ωB97X-D3(BJ) predicts that the transition state for the gas-phase protolysis reaction Al(C2H5)2(CH3O) + CH3OH → Al(C2H5)(CH3O)2 + C2H6 (singlet pathway) has an imag. freq. (abs. value) of 1266 cm-1, a r_Al–H (extra reactant–reactant bond) of 1.79 Å, a MBO(Al–H) for the additional bond between reactants 1 and 2 of 0.14 and a sum of Hirshfeld charges on the atoms of the first reactant of -0.04 e.